According to TASK, an N-vacancy–2H complex near the interface of a Si₃N₄ overlayer on the polar Al₀.₂₅Ga₀.₇₅N faces (in Al₀.₂₅Ga₀.₇₅N, 1.4 Å from the metal-polar Al₀.₂₅Ga₀.₇₅N(0001)/Si₃N₄ interface (no. 1)) (remark: one site in one model; the passivant doesn't stay bonded at the defect; its depth differs with its charge; the same calculation in HSE06 missed its lab check) has a Fermi level position above the Al₀.₂₅Ga₀.₇₅N VBM where the stable charge state changes between +3 and +1 of 1.62 eV.
At the TASK level, a Ga dangling bond with three N back-bonds and added OH near the SiO₂ interface on the polar faces of Al₀.₂₅Ga₀.₇₅N (in Al₀.₂₅Ga₀.₇₅N, 0.6 Å from the metal-polar Al₀.₂₅Ga₀.₇₅N(0001)/SiO₂ interface (no. 1)) (remark: one site in one model; one charge is only metastable; a lower structure may be missing; the passivant also bonds to other atoms; the same calculation in HSE06 missed its lab check) shows a Fermi level position above the Al₀.₂₅Ga₀.₇₅N VBM where the stable charge state changes between +2 and +1 of -0.57 eV, a Fermi level position above the Al₀.₂₅Ga₀.₇₅N VBM where the stable charge state changes between +2 and 0 of -0.68 eV and a Fermi level position above the Al₀.₂₅Ga₀.₇₅N VBM where the stable charge state changes between +1 and 0 of -0.79 eV.
At the r²SCAN level, an N vacancy plus Cl close to the interface between Al₂O₃ and the (0001) face of Al₀.₂₅Ga₀.₇₅N (depth 1.5 Å in the Al₀.₂₅Ga₀.₇₅N, Ga-polar (0001) face against Al₂O₃, interface 1) (remark: one site in one model; a metastable level in HSE06; the same calculation in HSE06 missed its lab check) shows a Fermi level position above the Al₀.₂₅Ga₀.₇₅N VBM where the stable charge state changes between +2 and +1 of 2.81 eV and a Fermi level position above the Al₀.₂₅Ga₀.₇₅N VBM where the stable charge state changes between +1 and 0 of 2.72 eV.